Computed values

Na2FeAsO7C (P2_1/m, No. 11) | HSE06 | sizes of the largest moments within atomic spheres (Fe): 4.04 μB
Na2FeCl4 (Pbam) | HSE06 | sizes of the largest moments within atomic spheres (Fe): 3.61 μB
CsNiRhBr6 (P312) | HSE06 | sizes of the largest moments within atomic spheres (Ni): 1.65 μB
nickel rhenium fluoride NiReF6 (P-1, No. 2) | HSE06 | sizes of the largest moments within atomic spheres (Ni): 1.75 μB | sizes of the largest moments within atomic spheres (Re): 1.52 μB
RuO5S (C2/c, No. 15) | HSE06 | sizes of the largest moments within atomic spheres (Ru): 0.80 μB
double perovskite IrMgSm2O6 | HSE06 (remark: 4f moments left out) | sizes of the largest moments within atomic spheres (Ir): 0.51 μB
potassium strontium titanium bromide KSrTiBr6 (Cc, No. 9) | HSE06 | sizes of the largest moments within atomic spheres (Ti): 0.87 μB
cesium silver zinc fluoride Cs2AgZnF6 (I4/mmm, No. 139) | HSE06 | sizes of the largest moments within atomic spheres (Ag): 0.60 μB | sizes of the largest moments within atomic spheres (F): 0.11 μB